Computed values

When a two-dimensional crystal of ScBi4SbTe9 (Cm) (N = 2 layers) is calculated with MS-B86bl, the calculated Eg (direct) is 0.810 eV.
We ran HISS on a sheet of Au2BrI (P42cm) (1 layer) and found that its calculated Eg (direct) is 3.312 eV and its reciprocal of the direction-averaged inverse hole effective mass is 0.387 m0.
We ran r²SCAN on the (110) surface of Cd2OTe (I-42d) (d_slab = 8.2 Å) and found that its calculated Eg (direct) is 0.930 eV.
We ran DFT-LDA on ZrTiGe2O8 (Cmm2) and found that its calculated Eg (direct) is 1.726 eV.